Computed values

DFT (r2SCAN) run on Cs2PoSeS in Imm2 finished: E_form = -1.01 eV/atom
DFT-PBEsol run on ScTi2N3 in P-3m1 finished: bulk resistivity at room temperature = 21.4 micro-ohm cm
DFT (r2SCAN) run on SrBeAsH in P3m1, temperature: 600, doping: 20 finished: n-type S²σ along the optimal axis normalised to the polycrystalline value = 1.17
DFT (r2SCAN) run on TiVRu2 in Fm-3m finished: ρ_calc = 9.00 g cm⁻³, formation energy ΔE_cp relative to the most competing phases = 38 meV atom⁻¹, cohesive energy = 6.03 eV/atom, total DOS at the Fermi energy = 0.72 per eV per atom
DFT (r2SCAN) run on tantalum pentoxide in C2/m finished: ρ_calc = 7.59 g cm⁻³, formation energy ΔE_cp relative to the most competing phases = 14 meV atom⁻¹, cohesive energy = 7.38 eV/atom; vs experiment: Ta2O5 (phase not stated): density 8.2 g/cm³ (given as specific gravity), cohesive energy 7.16 eV per atom (atomization enthalpy at 298 K, from measured heats, thermochemical cycle)
r²SCAN+rVV10 run on Y2ScSi2 in P4/mbm finished: ν_NQR of the highest-frequency ⁴⁵Sc line = 3.00 MHz
DFT (r2SCAN) run on CsY(SO3)2 in Pa-3 (remark: without LO-TO splitting) finished: highest-frequency Γ mode without LO–TO splitting = 1036 cm^-1
DFT (r2SCAN) run on ordered K0.5Na1.5Ra in P63/mmc finished: ρ_calc = 2.78 g cm⁻³, formation energy ΔE_cp relative to the most competing phases = 34 meV atom⁻¹, cohesive energy = 1.15 eV/atom, total DOS at the Fermi energy = 0.80 per eV per atom